Simulation summary

beta-titanous chloride, Zr-on-Ti substitution, 16.7% Zr by PBE+D3(BJ) (remark: doubtful) → near-Fermi-level density of states (DOS, window half-width ≈ 0.4 eV) 0.470 states/eV per atom
Ga2CO [P3m1], neutral Ga monovacancy (next to 1 C and 3 O), 36-atom cell by PBE+D3(BJ) → near-Fermi-level density of states (DOS, window half-width ≈ 0.4 eV) 0.155 states/eV per atom
Ir3SnO8 [P2/m], neutral Sn antisite on the Ir site (site 2 of 2), 24-atom cell by r2SCAN → near-Fermi-level density of states (DOS, window half-width ≈ 0.4 eV) 0.426 states/eV per atom
MgAlB4 [Immm], neutral Al monovacancy, 24-atom cell by revTPSS → near-Fermi-level density of states (DOS, window half-width ≈ 0.4 eV) 0.211 states/eV per atom
PtAu3Ag [P1] by PBEsol → near-Fermi-level density of states (DOS, window half-width ≈ 0.4 eV) 0.347 states/eV per atom, ΔH_mix relative to Au4Ag (C2/m) and Pt4Ag (C2/m) 9.369 meV atom⁻¹
nickel disilicide [Fm-3m] by PBE (remark: doubtful) → near-Fermi-level density of states (DOS, window half-width ≈ 0.4 eV) 0.334 states/eV per atom
Li3Mo2AlO6 [C2/m] by LDA → near-Fermi-level density of states (DOS, window half-width ≈ 0.4 eV) 0.078 states/eV per atom
MoNbS2Se2 [P3m1], neutral Mo monovacancy, 24-atom cell by LDA → near-Fermi-level density of states (DOS, window half-width ≈ 0.4 eV) 0.585 states/eV per atom
C15 ScNi2, Hf-on-Sc substitution, 25% Hf by WC (remark: doubtful: the average over energy may be far from the value at the Fermi level itself, and can even change the other way) → near-Fermi-level density of states (DOS, window half-width ≈ 0.4 eV) 0.755 states/eV per atom
SnGe2 [P-3m1], neutral Sn antisite on the Ge site (next to 4 Ge), 24-atom cell by PBEsol → near-Fermi-level density of states (DOS, window half-width ≈ 0.4 eV) 0.076 states/eV per atom
Ti2VC3 [Immm] by MS2 → near-Fermi-level density of states (DOS, window half-width ≈ 0.4 eV) 0.298 states/eV per atom
manganese monotelluride [P-3m1] by PBEsol → near-Fermi-level density of states (DOS, window half-width ≈ 0.4 eV) 0.454 states/eV per atom, spin polarization around the Fermi energy 0.80 %, largest on-site spin moment 3.781 Bohr magnetons [expt.: MnTe (NiAs type, P63/mmc): ordered moment 5 μB (for Mn)]
WAl5 [P6322], neutral W vacancy, 48-atom cell by LDA → near-Fermi-level density of states (DOS, window half-width ≈ 0.4 eV) 0.234 states/eV per atom
Li2NiIn [F-43m], neutral Ni monovacancy, 32-atom cell by PBEsol → near-Fermi-level density of states (DOS, window half-width ≈ 0.4 eV) 0.433 states/eV per atom
TiVSiGe [Pm], Ga-on-Ge substitution, under -0.8% of biaxial strain in the (010) plane (on the ordered crystal's own axes), 1 in 6 by r2SCAN → near-Fermi-level density of states (DOS, window half-width ≈ 0.4 eV) 0.615 states/eV per atom
TaNbC [P2/m] by PBE (remark: doubtful: the average over energy may be far from the value at the Fermi level itself, and can even change the other way) → near-Fermi-level density of states (DOS, window half-width ≈ 0.4 eV) 0.385 states/eV per atom